{"formula": "Hf₀.₅Zr₀.₅O₂:Ce (Pca2₁, Ce on 6.25% of cation sites)", "case": "(001)-oriented film at -3% epitaxial strain, biaxial, one Hf₁₅Zr₁₅Ce₂O₆₄ special quasirandom structure, uniform switching in which polar layers become spacers and vice versa", "xc": "r2SCAN+rVV10", "remark": "this method missed its lab check; real films switch at far lower fields", "forward-switching intrinsic Ec, from the steepest gradient of the energy–polarization path [MV/cm]": 13.6, "homogeneous-switching coercive field from the path's steepest slope, backward [MV/cm]": 13.5}
{"formula": "gaseous MoO2(OMe)2", "case": "name: dimethoxodioxomolybdenum", "xc": "binary-encounter-Bethe (BEB) theory on Hartree-Fock orbitals with an ωB97M-V threshold", "remark": "not checked against measurements; Hartree-Fock's electronic state may differ from DFT's", "total electron-impact ionization cross section at 12 eV [Å²]": 0.0808, "total electron-impact ionization cross section at 15 eV [Å²]": 0.726, "total electron-impact ionization cross section at 20 eV [Å²]": 3.12, "total electron-impact ionization cross section at 30 eV [Å²]": 7.67, "total electron-impact ionization cross section at 50 eV [Å²]": 12.1, "total electron-impact ionization cross section at 70 eV [Å²]": 13.7}